Simulation summary

PBEsol run on Mn2Fe2PdNi3 [P4mm], +0.75% uniaxial strain along [001] finished: theoretical band gap = 0.0 eV
GW (G0W0@PBE) run on LiScS2 [R-3m] finished: theoretical band gap = 2.9 eV
rev-vdW-DF2 run on Pt3TeSe5 [P3m1, no. 156] finished: theoretical band gap = 0.0 eV
PBE0@PBE run on ZnSnGe2N4 [Cm, no. 8] finished: theoretical band gap = 1.5 eV
TASK run on Hf2SrBaO6 [I-42m, no. 121] finished: theoretical band gap = 5.2 eV
HSE06@PBE run on W2Se3S [R3m] finished: theoretical band gap = 1.4 eV
r2SCAN run on Ni5Pd3CoFe3 [Pmm2, no. 25] finished: theoretical band gap = 0.0 eV
PBE0@PBE run on Zr3HfO8 [C2/m, no. 12], -1.5% axial strain in the [010] direction finished: theoretical band gap = 6.4 eV